With DD-r²SCANH with spin-orbit coupling, we obtain for proustite Ag₃AsS₃ a calculated bandgap energy of 1.9 eV. In experiments on it, the band gap is 2.0 eV (approximate).
With optB86b-vdW, we obtain for SnH₆C₂P₂O₆ (P6₃, #173) a calculated bandgap energy of 4.5 eV.
With hybrid DFT (HSE06), we obtain for cubic CdO2 (Pa-3) a calculated bandgap energy of 3.1 eV.
Calculations on Cu₂CdSnTe₂S₂ (Fmm2, #42) with hybrid DFT (HSE06) yield a calculated bandgap energy of 0.6 eV.